compound, symmetry, theory, density of states within about 0.2 eV of the Fermi level [states/eV per atom]
Cu₃Co₃Mg₂C₂, #115, LDA, 0.590